Calculations on the gas-phase insertion pathway from ScBr$_3$ + GeH$_2$ to Sc(GeH$_2$Br)Br$_2$ with ωB97X-D3(BJ) (remark: the bond is only partly broken in the product) yield a Sc···Br distance for the cleaved bond in the product of 2.57 angstrom, a Mayer bond index for the cleaved Sc-Br bond in the product of 0.67, a length of the newly formed Sc–Ge bond in the product of 2.65 angstrom, a Mayer bond order of the product's new scandium–germanium bond of 0.74, a length of the newly formed Ge–Br bond in the product of 2.54 angstrom and a Mayer bond order of the product's new germanium–bromine bond of 0.56.